Calculated properties

Pt-Ag-Ti-Cu compound Pt4AgTiCu4 in Pmmm, no. 47, (100) plane strained biaxially by -4.5% by CHGNet 0.3.0 (machine-learned potential) → lowest optical phonon frequency at Γ (imaginary shown as negative) 27.25 cm^-1